Computed values

We ran hybrid DFT (HSE06) on the Cl_O-Ca_Zr complex in monoclinic ZrO2 (charge -2, spin 1/2, on the O site with 3 Zr at a mean 2.09 Å, about C1 symmetry, nucleus: Zr with 7 O at 2.06 to 2.29 Å, 5.56 Å from the atom with the most spin) (remark: not checked against measurements) and found that its quadrupole coupling eQVzz/h of ⁹¹Zr is -25.7 MHz and its field-gradient asymmetry η is 0.44.

When an N atom (bonded to 2 C and Si, and to Al of the surface) of intact adsorbed SiH2(NEt2)2 on non-crystalline Al2O3 carrying 7.2 OH per nm² of surface (0.45 nm⁻² coverage) is calculated with r2SCAN ΔSCF on r2SCAN+rVV10 geometries (remark: its lab check passed, but had no case like this; one small patch, and a learned potential made the glass; the surface is metastable, as it has a lower form), the core-level N 1s binding energy (from the vacuum level of the adsorbate-free surface, calibrated to one measured line) is 404.42 eV.

When SiH2I2* → SiH2I* + I* on Si-terminated NbSi2(10-12) with 5.2 I nm⁻² preadsorbed (slab area 1.53 × 10⁻¹⁴ cm² per cell) is calculated with harmonic transition-state theory on r2SCAN+rVV10//rev-vdW-DF2 (remark: the same calculation in rev-vdW-DF2 missed its lab check on clean surfaces' barriers; a lower path, on which other bonds change too, may exist), the log10 of the reaction probability per collision from the gas (300 °C, if the layer doesn't block it) is -9.7.

We ran RPBE on F diffusion along the coincidence interface of W(001) with TiN(001) (lattices matched 8:9 by surface cells, in-plane rotation 45°, TiN lattice strained to fit by -0.2% and -0.2%) (remark: the same calculation in r2SCAN missed its lab check; an idealized interface) and found that its energy of the substitutional F above the most stable state of F there is 0.00 eV, its energy of the pair of substitutional F and a vacancy on W sites above the most stable state of F there is 0.45 eV and its energy of the interstitial F above the most stable state of F there is 0.13 eV.